We ran DFT (PBEsol) on Mg2BN2Br [C2/c] and found that its theoretical band gap is 3.28 eV.

When AgNi4S8(001) surface [F-43m, #216] (14.4 Å film) is calculated with r2SCAN meta-GGA, the theoretical band gap is 0.00 eV.